Task: estimate the PBE+U result for Ag2Zr2CrF14 [C2].
Answer: magnetic moment 0.2 μ_B/atom